DFT results

We ran r2SCAN+rVV10 on the band of the bend of OH bonded to two Zr (the 3rd highest in wavenumber of 3 such; 2 modes per cell) at the reacting site before the step O-H* + HfCl4 → O-HfCl3* + HCl on hydroxylated m-ZrO2(001) with 7.5 bridging OH/nm² (cell covering 1.1 square nanometres) (remark: less sure, as it couples to atoms that were held) and found that its relative contribution of the named vibration to the band is 78 %.
When an N atom (in C10H24N3W; bonded to C and W, and to Hf of the surface) of the adsorbed product of the step O-H* + W(NtBu)2(NMe2)2 → O-W(NtBu)2(NMe2)* + HNMe2 on hydroxylated monoclinic HfO2(-111), with 2.3 terminal OH and 2.3 bridging OH per nm² (coverage 0.76 per nm²) is calculated with PBEsol ΔSCF on r2SCAN+rVV10 geometries (remark: its lab check passed, but had no case like this; the product may have lower forms), the N 1s core-level binding energy (CLBE, from the surface's pre-adsorption vacuum level, aligned to one measured peak) is 402.06 eV.